- orthorhombic HgMg3S3Te (Pmm2, orthorhombic): HSE06 heat of formation -1.1 eV/atom